{"formula": "Ba8CaF32Ni7", "sg": "P1", "xc": "r2SCAN+U", "formation energy [eV/atom]": -3.38}
{"formula": "BaGa2SiSe6", "sg": "P1", "xc": "r2SCAN meta-GGA", "formation energy [eV/atom]": -1.05}
{"formula": "GaLaTe2", "sg": "Pmc21", "xc": "r2SCAN meta-GGA", "formation energy [eV/atom]": -1.23}
{"formula": "C16PtSi15", "sg": "Cm", "xc": "r2SCAN meta-GGA", "formation energy [eV/atom]": -0.13}